surface reaction Ru(CH2CHCHCH2)(CO)3_ads → Ru(CO)3_ads + CH2CHCHCH2_ads on Ru(0001) with a H precoverage of 10.1 × 10¹⁴ atoms/cm², periodic surface cell of 1.59 square nanometres by optB88-vdW//rev-vdW-DF2 (remark: the same calculation in rev-vdW-DF2 missed its lab check on clean surfaces' barriers; a ligand is bound by another atom than usual; the barrier may be too high, as the path starts above the reactants' lowest state; the search may have missed a lower arrangement of the layer; no saddle was found on the path) → energy of the highest point on the proposed path relative to the adsorbed reactant 0.76 eV
reaction Co(CO)3(NO)* → Co(CO)2(NO)* + CO* on Co/Si-terminated CoSi(100) precovered with 12.8 H per nm², periodic surface cell of 1.17 square nanometres by optB88-vdW//rev-vdW-DF2 (remark: the same calculation in rev-vdW-DF2 missed its lab check on clean surfaces' barriers; the layer rearranges into a higher form than its reference, and a lower one may exist; an adsorbed state may be short-lived; it may split as it lands; the barrier may be far too high, as the top wasn't joined to the reactant; no saddle, as the path falls straight to the products) → energy of the highest point on the proposed path relative to the adsorbed reactant 0.35 eV
reaction Al(dmap)I2* → Al(dmap)I* + I* on Al-terminated NiAl(100), dmap: 1-dimethylamino-2-propoxide by RPBE//rev-vdW-DF2 (remark: no saddle, as the path falls straight to the products) → energy of the highest point on the proposed path relative to the adsorbed reactant 0.04 eV, top of the proposed energy profile, with the gas-phase reactant as the zero of energy -1.15 eV
reaction Ti(CH3)2Cp2* → Ti(cyclo[CCHCHCHCH])(CH3)2(Cp)* + H* on Si-terminated C54-TiSi2(111) precovered with 3.9 N(CH3)2 per nm², periodic surface cell of 1.82 square nanometres by rev-vdW-DF2 (remark: this method missed its lab check on clean surfaces' barriers; the surface itself rearranges; the layer rearranges into a higher form than its reference, and a lower one may exist; the search may have missed a lower arrangement of the layer; the barrier may be far too high, as the top wasn't joined to the reactant; no saddle, as the path falls straight to the products) → energy of the highest point on the proposed path relative to the adsorbed reactant 2.41 eV, top of the proposed energy profile, with the gas-phase reactant as the zero of energy 1.85 eV
Co(CO)4* → Co(CO)3* + CO* on the Al/Co-terminated CoAl(110) surface with 14.3 preadsorbed Al atoms/nm², periodic surface cell of 0.91 square nanometres by optB88-vdW//rev-vdW-DF2 (remark: the same calculation in rev-vdW-DF2 missed its lab check on clean surfaces' barriers; the surface itself rearranges; no saddle was found on the path) → energy of the highest point on the proposed path relative to the adsorbed reactant 0.29 eV, top of the proposed energy profile, with the gas-phase reactant as the zero of energy -2.28 eV
the reaction Ti(CH3)Cl3* → TiCl3* + CH3* on Al-terminated γ-TiAl(110) precovered with 8.8 Cl per nm², 1.37 nm² cell by RPBE//rev-vdW-DF2 (remark: the surface itself rearranges; the layer rearranges into a lower form than its reference; an adsorbed state may be short-lived; the layer has a lower arrangement that the search missed; counts from the reactant's rearranged layer; the top may be too high, as its layer is in a higher form than the reactant's; the search may have missed a lower arrangement of the layer; may include a further rebuilding of the surface; the layer is metastable; no saddle, and the path may rise further; the reactant is unbound in this method, so this means little) → energy of the highest point on the proposed path relative to the adsorbed reactant 3.33 eV
decomposition of adsorbed Mo(CH2CHCH2)4 to adsorbed Mo(CH2CHCH2)3 and CH2CHCH2 over the molybdenum (110) surface with 2.9 preadsorbed CH2CHCH2 per square nanometer, periodic surface cell of 1.75 square nanometres by rev-vdW-DF2 (remark: this method missed its lab check on clean surfaces' barriers; the layer rearranges into a higher form than its reference, and a lower one may exist; the search may have missed a lower arrangement of the layer; no saddle, and the path may rise further) → energy of the highest point on the proposed path relative to the adsorbed reactant 0.41 eV
Ta(CH3)2(NH2)Cl2* + CH3* formation from Ta(CH3)3(NH2)Cl2* on the (10-11) plane of ε-TaN with a terminating N layer by r2SCAN+rVV10//rev-vdW-DF2 (remark: the same calculation in rev-vdW-DF2 missed its lab check; a bond is so stretched that an adsorbate may be little more than its pieces; a pose with a barely broken bond is lower; no saddle was found on the path; further bonds break past the saddle) → energy of the highest point on the proposed path relative to the adsorbed reactant 0.00 eV
SiBrI3* scission to SiBrI2* + I* on Si-terminated ZrSi2 (021) (axis convention c < a < b) by rev-vdW-DF2 (remark: this method missed its lab check; an adsorbed state has a lower form, perhaps behind a barrier; no saddle, as the path falls straight to the products; the top lies below the separated reactants or products) → energy of the highest point on the proposed path relative to the adsorbed reactant -0.01 eV
RuF5* → RuF4* + F* on Ru/Si-terminated CsCl-type RuSi(110) with 4.1 I/nm² preadsorbed, periodic surface cell of 0.97 square nanometres by rev-vdW-DF2 (remark: this method missed its lab check on clean surfaces' barriers; the surface itself rearranges; an adsorbed state may be short-lived; it may split as it lands; the layer rearranges into a higher form than its reference, and a lower one may exist; no saddle, as the path falls straight to the products) → energy of the highest point on the proposed path relative to the adsorbed reactant 0.00 eV
fragmentation of surface-bound Ni(CH3CH(CH3)NC(CH3)NC(CH3)CH3) into adsorbed atomic nickel and adsorbed CH3CH(CH3)NC(CH3)NC(CH3)CH3 on the aluminum-terminated Ni2Al3(10-11) facet by rev-vdW-DF2 (remark: this method missed its lab check; the barrier may be far too high, as the top wasn't joined to the reactant; no saddle, as the path falls straight to the products) → energy of the highest point on the proposed path relative to the adsorbed reactant 0.26 eV
the reaction SiH3N(CH3)2* → SiH2N(CH3)2* + H* on Si-terminated NbSi2(10-12) precovered with 5.2 I per nm², 1.53 nm² cell by optB88-vdW//rev-vdW-DF2 (remark: the same calculation in rev-vdW-DF2 missed its lab check on clean surfaces' barriers; an adsorbed state may be short-lived; the surface itself rearranges; the layer rearranges into a higher form than its reference, and a lower one may exist; no saddle, as the path falls straight to the products) → energy of the highest point on the proposed path relative to the adsorbed reactant 0.28 eV
reaction Ni(acac)* → Ni* + acac* on Ni/Si-terminated NiSi(010) (axes b < a < c), acac: acetylacetonate by rev-vdW-DF2 (remark: this method missed its lab check; the surface itself rearranges; no saddle was found on the path) → energy of the highest point on the proposed path relative to the adsorbed reactant 0.68 eV
MoO2I* → MoO2* + I* on the Si-terminated Mo5Si3(110) surface by rev-vdW-DF2 (remark: this method missed its lab check; an earlier saddle may be higher; no saddle, and the path may rise further) → energy of the highest point on the proposed path relative to the adsorbed reactant 0.30 eV
reaction Al(CH3CH(CH2)CH3)(CH3)* → Al(CH3CH(CH2)CH3)* + CH3* on Al-terminated D023-ZrAl3(110) by rev-vdW-DF2 (remark: this method missed its lab check; no saddle, as the path falls straight to the products; the top lies below the separated reactants or products) → energy of the highest point on the proposed path relative to the adsorbed reactant -0.02 eV
the reaction Al(CH3)2Cl* → Al(CH3)2* + Cl* on Al/Sc-terminated Al3Sc(111) precovered with 10.3 Sc per nm², 1.16 nm² cell by rev-vdW-DF2 (remark: this method missed its lab check on clean surfaces' barriers; the surface itself rearranges; the program warned about an electronic state; an adsorbed state may be short-lived; it may split as it lands; no saddle was found on the path) → energy of the highest point on the proposed path relative to the adsorbed reactant 0.17 eV